Computed values

| formula | system | theory | remark | core-level Ru 3d5/2 binding energy (from the Fermi level, calibrated to one measured line) [eV] | core-level Ru 3d5/2 binding-energy shift (relative to the substrate's own line) [eV] | initial-state part of the Ru 3d5/2 shift (relative to the substrate's own line) [eV] | final-state (screening) part of the Ru 3d5/2 shift (relative to the substrate's own line) [eV] |
|---|---|---|---|---|---|---|---|
| Ru(0001), with a full layer of H in fcc hollows | surface Ru atom (bonded to 2 H and 9 Ru; level with the adsorbate-free surface's top heavy atom; one of 2 alike) beside reacted 3-hexyne (turned into C6H11 (with H from the slab, on H and Ru)), coverage 0.99 per nm² | r2SCAN ΔSCF on r2SCAN+rVV10 geometries | its lab check passed, but had no case like this; other products may be lower | 279.70 | -0.29 | -0.22 | -0.07 |